Computed values

When a platinum-on-carbon substitution in 4H-silicon carbide [P6₃mc] (4H polytype, quasi-cubic C site, charge q = 0, defect density 1 × 10²⁰ cm⁻³, orientation-averaged) is calculated with r2SCAN + T-matrix and Boltzmann transport (remark: this method missed its lab check), the lattice thermal conductivity κ_L at 300 K for a boundary mean free path of 20 nm is 23.4 W m⁻¹ K⁻¹, the lattice thermal conductivity κ_L at 300 K for a boundary mean free path of 100 nm is 46.1 W m⁻¹ K⁻¹ and the lattice thermal conductivity κ_L at 300 K for a boundary mean free path of 1000 nm is 67.0 W m⁻¹ K⁻¹.